First-principles data

Calculations on C8H10N4O5 in #2 with r2SCAN+rVV10 yield a single-crystal elastic constant C44 of 5.7 GPa, a single-crystal elastic constant C55 of 7.6 GPa, a single-crystal elastic constant C66 of 9.3 GPa, a single-crystal elastic constant C14 of 0.1 GPa, a single-crystal elastic constant C15 of 1.6 GPa and a single-crystal elastic constant C16 of -1.0 GPa.
Calculations on AgCu3Ba2Sb4 in #115 with r2SCAN+rVV10 yield a L* (CIELAB colour) of 68, an a* value of 0.00, a b* of -9 and a chroma in the CIE L*a*b* colour space of 9.
With r2SCAN shifted to the HSE06 gap, we obtain for WHfCaO6 in #163 a real part of the refractive index at 589 nm with the electric field perpendicular to c of 2.13 and a refractive index for 589 nm light polarised parallel to the c-axis of 1.99.
Calculations on Al2HfSc9 in #123 with DFT (r2SCAN) yield a Curie-Weiss temperature θCW of 218 K.
Calculations on Pd9Ca2Sr in #166 with DFT (r2SCAN) yield an unscreened free-carrier plasma energy ħω_p of 3.09 eV, a minimum unscreened plasma energy over polarizations of 2.40 eV, a lowest plasmon energy ħω_pl of 8.60 eV, a −ε1/ε2 at 633 nm of 0.35, an αs (opaque sample) of 39 % and a luminous transmittance of a 10 nm thick film of 27 %.
With r2SCAN+rVV10, we obtain for NpBrCl2 in #9 a net magnetization of 1.00 μ_B/atom.
With DFT (r2SCAN), we obtain for Sn-119 Moessbauer spectrometry of Sn4Au4Zr2Hf in #121 an average Mössbauer isomer shift (IS) referenced to CaSnO3 or SnO2 of 1.69 mm/s.
Calculations on MnW2TaB4 in #25 with DFT (r2SCAN) yield a magnetic polarization J of 0.39 T and a spin polarisation P(EF) of 0.0 %.